Computed values

| Crystal | Symmetry | Case | Method | Remark | Result |
|---|---|---|---|---|---|
| CuAu-ordered GaAlAs2 | P-4m2 | W on Ga's site, an ordered alloy | r²SCAN with HSE06 band edges | - | most positive stable charge state 1 e; lowest stable charge state -1 e |
| B4C | Cm | Sb on C's site, on the 2a site with 6 B neighbours at a mean 1.74 Å | HSE06 | this method missed its lab check | most positive stable charge state 1 e; lowest stable charge state -1 e |
| polar orthorhombic ZrO2 | - | Gd dopant on a Zr site (Gd_Zr) | HSE06 | not checked against measurements | most positive stable charge state 1 e; lowest stable charge state -1 e |
| InAl7N8 | Cm | Ag on In's site, an ordered alloy | DD-RSH-CAM | - | most positive stable charge state 1 e; lowest stable charge state -2 e |
| zinc-blende Ge0.5Si0.5 | - | gadolinium atom occupying a germanium lattice site | r²SCAN with HSE06 band edges | this method missed its lab check | most positive stable charge state 1 e; lowest stable charge state -1 e |
| zinc-blende GaP | F-43m | interstitial F | r²SCAN with HSE06 band edges | a lower state may be missing | most positive stable charge state 1 e; lowest stable charge state -1 e |
| Ge4Se3S | P-1, triclinic | B dopant on a Ge site (B_Ge), alloy with ordered site occupancy, 2i crystallographic site with 3 adjacent selenium atoms, 2.55 Å away on average | HSE06 | not checked against measurements | most positive stable charge state 1 e; lowest stable charge state -1 e |
| zinc-blende BP | F-43m, cubic | Ge dopant on a P site (Ge_P) | r²SCAN with HSE06 band edges | this method missed its lab check | most positive stable charge state 0.00 e; lowest stable charge state -1 e |
| Ge | - | Ru interstitial (Ru_i) | HSE06 | a lower state may be missing; this method missed its lab check | most positive stable charge state 1 e; lowest stable charge state -1 e |
| Mg_In point defect in suspended monolayer InSe | - | - | HSE06 | - | maximum stable charge state 1 e; most negative stable charge state -1 e |
| rutile SnO2 | P42/mnm | As on Sn's site | HSE06 | this method missed its lab check | most positive stable charge state 1 e; lowest stable charge state 0.00 e |
| AlN | - | Au interstitial (Au_i) | r²SCAN with HSE06 band edges | a lower state may be missing; a further charge may be stable | most positive stable charge state 2 e; lowest stable charge state -1 e |
| 2H-MoTe2 | - | Cl interstitial (Cl_i) | DD-RSH-CAM | a lower state may be missing; this method missed its lab check | most positive stable charge state 1 e; lowest stable charge state -1 e |
| B-Nb2O5 | - | Mo interstitial (Mo_i) | HSE06 | a lower state may be missing; a further charge may be stable; this method missed its lab check | most positive stable charge state 6 e; lowest stable charge state 0.00 e |
| ZnInGaO4 | R3m, rhombohedral | Sb dopant on a Ga site (Sb_Ga) | HSE06 | a further charge may be stable | most positive stable charge state 2 e; lowest stable charge state 0.00 e |
| ferroelectric LiNbO3 | - | Ti dopant on a Li site (Ti_Li) | r²SCAN with HSE06 band edges | a further charge may be stable; this method missed its lab check | most positive stable charge state 3 e; lowest stable charge state 0.00 e |
| alpha-Al2O3 | - | Co dopant on an Al site (Co_Al) | r²SCAN with HSE06 band edges | a further charge may be stable; the carriers may be the host's own; a charge may not be stable; this method missed its lab check | most positive stable charge state 2 e |
| trigonal Te | P3121, trigonal | substitutional F dopant (F_Te) | r²SCAN+rVV10 with HSE06 band edges | this method missed its lab check | most positive stable charge state 1 e; lowest stable charge state -1 e |
| wurtzite ZnO | P63mc | Cl on O's site | DD-RSH-CAM | a further charge may be stable; this method missed its lab check | most positive stable charge state 1 e; lowest stable charge state 0.00 e |
| ferroelectric LiTaO3 | R3c | N on O's site | HSE06 | a further charge may be stable; not checked against measurements | most positive stable charge state 5 e; lowest stable charge state -1 e |
| α-Si3N4 | P31c, trigonal | Mn dopant on a Si site (Mn_Si), 6c Wyckoff site, 4 N neighbors, mean distance 1.74 Å | r²SCAN with HSE06 band edges | a further charge may be stable; this method missed its lab check | most positive stable charge state 1 e; lowest stable charge state -2 e |
| GeSi3 | P-4m2, tetragonal | Re dopant on a Ge site (Re_Ge), alloy with an ordered atomic arrangement | DD-RSH-CAM | this method missed its lab check | most positive stable charge state 0.00 e; lowest stable charge state -1 e |
| rhombohedral MoS2 | - | Zn dopant on a Mo site (Zn_Mo) | DD-RSH-CAM | - | most positive stable charge state 0.00 e |
| Al7BN8 | Cm, No. 8 | zinc-on-boron substitution, ordered alloy | DD-RSH-CAM | a lower state may be missing; a further charge may be stable; this method missed its lab check | most positive stable charge state 1 e |
| A-type La2O3 | - | Mo interstitial (Mo_i) | HSE06 | a lower state may be missing; a further charge may be stable; this method missed its lab check | most positive stable charge state 6 e; lowest stable charge state 0.00 e |
| InAs | - | Li dopant on an In site (Li_In) | r²SCAN+rVV10 with HSE06 band edges | a further charge may be stable; this method missed its lab check | most positive stable charge state 0.00 e; lowest stable charge state -2 e |
| FeSi-type RuSi | P213, cubic | Co interstitial (Co_i) | r²SCAN with HSE06 band edges | a lower state may be missing; this method missed its lab check | most positive stable charge state 1 e; lowest stable charge state -1 e |
| ZnTe | - | Cu interstitial (Cu_i) | DD-RSH-CAM | a lower state may be missing; a further charge may be stable; this method missed its lab check | most positive stable charge state 1 e |
| Si | - | substitutional Fe dopant (Fe_Si) | r²SCAN with HSE06 band edges | a further charge may be stable; this method missed its lab check | most positive stable charge state 0.00 e; lowest stable charge state -1 e |
| HfZrO4 | Cmmm, orthorhombic | P dopant on a Hf site (P_Hf) | r²SCAN with HSE06 band edges | this method missed its lab check | most positive stable charge state 1 e; lowest stable charge state -1 e |
| rhombohedral AlF3 | - | Cl interstitial (Cl_i) | DD-RSH-CAM | a lower state may be missing; a further charge may be stable; the carriers may be the host's own; a charge may not be stable; the guest may have taken a host atom's site; this method missed its lab check | most positive stable charge state 3 e |
| rhombohedral Sb2Te3 | - | Hf dopant on a Sb site (Hf_Sb) | HSE06 | a further charge may be stable; this method missed its lab check | most positive stable charge state 1 e; lowest stable charge state 0.00 e |